DFT results

At the r2SCAN meta-GGA level, AuBeAl (F-43m) shows a bulk modulus of 116 GPa.

At the r2SCAN meta-GGA level, rhombohedral LiCuSi2B12 (R3m) shows a bulk modulus of 182 GPa.

According to r2SCAN meta-GGA, trigonal V2Tc2CoSi (P-3m1) has a bulk modulus of 250 GPa.

At the r2SCAN meta-GGA level, hexagonal Ba5Ta2O9I2 (P63/mmc) shows a bulk modulus of 41 GPa.

At the r2SCAN+rVV10 level, monoclinic CaSi2O5 (P21/c) shows a bulk modulus of 83 GPa. When CaSi2O5 (titanite A2/a, C2/c) is measured, the bulk modulus is 178.2 GPa (isothermal, A2/a phase stable above about 0.2 GPa, K' fixed at 4, high-pressure X-ray diffraction).

At the r2SCAN meta-GGA level, tetragonal ordered NiGa0.5Al0.5 (P4/mmm) shows a bulk modulus of 178 GPa.

At the r2SCAN+rVV10 level, monoclinic Cs2Cu2TiGeO6 (Cm) shows a bulk modulus of 29 GPa.

According to r2SCAN meta-GGA, monoclinic Ca2Ir2In (C2/c) has a bulk modulus of 80 GPa.

At the r2SCAN meta-GGA level, tetragonal CaPd4Au8 (I4/mmm) shows a bulk modulus of 127 GPa.

At the r2SCAN meta-GGA level, Li10Mg3Zn7N10 (P-4m2) shows a bulk modulus of 122 GPa.

At the r2SCAN+rVV10 level, GeTa2O6 (Cc) shows a bulk modulus of 136 GPa.

According to r2SCAN meta-GGA, orthorhombic Pd19Tl5 (Pmm2) has a bulk modulus of 151 GPa.

According to r2SCAN meta-GGA, cubic K2Sn2W3O12 (I213) has a bulk modulus of 19 GPa.

At the r2SCAN+rVV10 level, tetragonal SrIr3GaAl2 (P4/nmm) shows a bulk modulus of 72 GPa.

At the r2SCAN+rVV10 level, orthorhombic ordered Hg0.75Cd0.25Se (Pmn21) shows a bulk modulus of 52 GPa.

At the DFT (PBEsol) level, tetragonal ScPt5Bi2 (I4/mmm) shows a bulk modulus of 64 GPa.

At the DFT (PBEsol) level, monoclinic NaMo3O2N2 (P21/m) shows a bulk modulus of 224 GPa.

At the r2SCAN+rVV10 level, tetragonal HfTa2Ge (P42/n) shows a bulk modulus of 185 GPa.

According to r2SCAN meta-GGA, Sc6HfSe8 (P4332) has a bulk modulus of 82 GPa.

According to r2SCAN meta-GGA, cubic K3La2V3O12 (Ia-3d) has a bulk modulus of 58 GPa.

According to r2SCAN meta-GGA, rocksaline MgWN2 has a bulk modulus of 279 GPa.

According to r2SCAN+U+rVV10, Fe9Si12B3O40NH8 (Cm) has a bulk modulus of 40 GPa.

According to r2SCAN meta-GGA, ScCo2Ge (Fm-3m) has a bulk modulus of 146 GPa.

According to r2SCAN meta-GGA, orthorhombic Sr5NiPt2Zn2 (Cmcm) has a bulk modulus of 36 GPa.

According to r2SCAN meta-GGA, Th2GeC (R-3m) has a bulk modulus of 116 GPa.

According to r2SCAN+rVV10, Ga2GeSe2 (P3m1) has a bulk modulus of 35 GPa.

At the r2SCAN meta-GGA level, monoclinic KMg2(BF4)F4 (P21/m) shows a bulk modulus of 36 GPa.

According to r2SCAN meta-GGA, monoclinic GeSiB5 (P21/c) has a bulk modulus of 163 GPa.

At the r2SCAN meta-GGA level, Sc2HfN3 (Immm) shows a bulk modulus of 236 GPa.

According to r2SCAN meta-GGA, monoclinic Sm4Re3Al5 (P21) has a bulk modulus of 105 GPa.

According to r2SCAN meta-GGA, tetragonal Y2Mg2Ru (I4/mmm) has a bulk modulus of 55 GPa.

According to r2SCAN meta-GGA, monoclinic Li2MgHfO4 (P2/c) has a bulk modulus of 120 GPa.